crystal & symmetry & case & theory & remark & heat of formation [eV per atom] & experiment \\
\hline
monoclinic AgAlTe2O8 & P2/c & - & r2SCAN & - & -1.38 & - \\
51R-SiC & R3m & - & PET-OMat-S (machine-learned potential) & - & -0.26 & SiC (β, cubic, F-43m): formation enthalpy -65.3 kJ/mol, or -0.338 eV/atom (298 K) \\
SnSiO4 & C2 & - & LDA & - & -2.25 & - \\
tetragonal SnMgS2 & I4mm & - & r2SCAN+rVV10 & doubtful: it includes the strain energy of another functional's geometry & -0.98 & - \\
C2Si3 & Imm2 & - & PET-OMAD-S (machine-learned potential) & - & 0.27 & - \\
trigonal ScInN2 & P-3m1 & - & revTPSS & doubtful: it includes the strain energy of another functional's geometry & -0.89 & - \\
trigonal Ga2InAlP4 & P3m1 & P3m1 atomic arrangement with 10% mixed pairs & PBE+D4 & doubtful: it includes the strain energy of another functional's geometry & -0.40 & - \\
tetragonal ThPb2 & P4/nmm & - & PET-OMat-S (machine-learned potential) & - & -0.16 & - \\